DFT results

r²SCAN predicts that rhombohedral SrPbTi2O6 [R3] has a crystal density of 6.60 g/cm^3, a formation energy with respect to competing phases of 9 meV/atom and a cohesion energy of 6.09 eV atom⁻¹.

GGA-PBE gives La2Sc2Pd9Al6 [R-3m] a crystal density of 7.35 g/cm^3, a cohesion energy of 4.55 eV atom⁻¹ and an electronic DOS g(E_F) of 0.50 per eV per atom.

r²SCAN+rVV10 gives cubic ordered Cs3Br0.5Cl0.5 [Fm-3m] a crystal density of 2.17 g/cm^3, a cohesion energy of 1.91 eV atom⁻¹ and an electronic DOS g(E_F) of 0.677 per eV per atom.

r²SCAN gives orthorhombic EuIr2B2 [Fddd] a crystal density of 12.34 g/cm^3, a formation energy with respect to competing phases of -82 meV/atom, a cohesion energy of 6.55 eV atom⁻¹ and an electronic DOS g(E_F) of 0.36 per eV per atom.

r²SCAN predicts that trigonal CsCu3S2 [P-3m1] has a crystal density of 3.93 g/cm^3, a formation energy with respect to competing phases of -36 meV/atom and a cohesion energy of 3.67 eV atom⁻¹.

In experiments on Tl2GeTe5 (P4/mbm), the density is 7.34 g/cm³ (tetragonal, X-ray density). r²SCAN+rVV10 predicts that tetragonal Tl2GeTe5 [P4/mbm] has a crystal density of 7.19 g/cm^3, a formation energy with respect to competing phases of -3 meV/atom and a cohesion energy of 2.85 eV atom⁻¹.

r²SCAN gives cubic Gd3MgN [Pm-3m] a crystal density of 7.08 g/cm^3, a formation energy with respect to competing phases of 12 meV/atom, a cohesion energy of 4.45 eV atom⁻¹ and an electronic DOS g(E_F) of 0.70 per eV per atom.

Experiment gives B2O3 (amorphous) a density of 1.8 g/cm³. Experiment gives B2O3 (phase not stated) a cohesive energy of 6.5206 eV per atom (298 K, enthalpy of atomisation at 298.15 K). r²SCAN predicts that orthorhombic boric oxide [Fdd2] has a crystal density of 2.15 g/cm^3, a formation energy with respect to competing phases of 36 meV/atom and a cohesion energy of 6.69 eV atom⁻¹.

r²SCAN predicts that orthorhombic BaBiTa2N5 [Amm2] has a crystal density of 9.83 g/cm^3, a cohesion energy of 5.69 eV atom⁻¹ and an electronic DOS g(E_F) of 0.031 per eV per atom.

r²SCAN+rVV10 predicts that orthorhombic copper(II) hydroxyfluoride [P212121] has a crystal density of 4.86 g/cm^3, a formation energy with respect to competing phases of -17 meV/atom and a cohesion energy of 3.89 eV atom⁻¹.

r²SCAN+U gives BaLaFe2O6 [P4/mmm] a crystal density of 6.58 g/cm^3, a formation energy with respect to competing phases of 19 meV/atom and an electronic DOS g(E_F) of 0.11 per eV per atom.

GGA-PBE predicts that orthorhombic DyAu6In [Pmm2] (ISPIN = 1) has a crystal density of 15.53 g/cm^3 and an electronic DOS g(E_F) of 0.35 per eV per atom.

Measurements on Cs2S (Pnma) find a density of 4.19 g/cm³ (direct density measurement) and a cohesive energy of 2.74 eV per atom (heats of formation). GGA-PBE gives Cs2S [Fm-3m] a crystal density of 3.56 g/cm^3 and a cohesion energy of 2.52 eV atom⁻¹.

r²SCAN+U+rVV10 gives orthorhombic VBr2Cl [Fddd] a crystal density of 3.88 g/cm^3 and a formation energy with respect to competing phases of 4 meV/atom.

When Ag2F (P-3m1) is measured, the density is 8.6 g/cm³ (298 K). r²SCAN gives silver subfluoride (Ag2F) a crystal density of 8.77 g/cm^3, a formation energy with respect to competing phases of -60 meV/atom, a cohesion energy of 3.05 eV atom⁻¹ and an electronic DOS g(E_F) of 0.11 per eV per atom.

r²SCAN gives UHf2N4 [Cmcm] a crystal density of 12.23 g/cm^3 and a cohesion energy of 7.19 eV atom⁻¹.

r²SCAN predicts that SrMn6O12F [P1] has a crystal density of 3.75 g/cm^3 and a cohesion energy of 4.98 eV atom⁻¹.

r²SCAN+rVV10 gives monoclinic MnThO [P21/m] (ISPIN = 1) a crystal density of 9.83 g/cm^3, a cohesion energy of 5.75 eV atom⁻¹ and an electronic DOS g(E_F) of 0.501 per eV per atom.

r²SCAN gives orthorhombic GdNiIr4 [Pmmm] a crystal density of 16.45 g/cm^3, a formation energy with respect to competing phases of 37 meV/atom, a cohesion energy of 6.57 eV atom⁻¹ and an electronic DOS g(E_F) of 0.89 per eV per atom.

r²SCAN+rVV10 gives tetragonal SrPbMnO4 [I4mm] a crystal density of 7.63 g/cm^3 and a cohesion energy of 5.06 eV atom⁻¹.

GGA-PBE gives rhombohedral Na4(BO3)Cl [R3m] a crystal density of 1.81 g/cm^3 and a cohesion energy of 4.18 eV atom⁻¹.

Experiment gives BaMnO3 (β, hexagonal, P63/mmc) a density of 6.07 g/cm³ (pycnometry). r²SCAN predicts that cubic perovskite barium manganese trioxide has a crystal density of 6.73 g/cm^3 and a cohesion energy of 5.23 eV atom⁻¹.

r²SCAN+rVV10 gives trigonal BaFeON [P31] a crystal density of 5.60 g/cm^3, a formation energy with respect to competing phases of 34 meV/atom and a cohesion energy of 5.17 eV atom⁻¹.

r²SCAN+rVV10 gives tetragonal Sr2Bi5O8Cl3 [P4/mmm] a crystal density of 7.29 g/cm^3 and a cohesion energy of 4.26 eV atom⁻¹.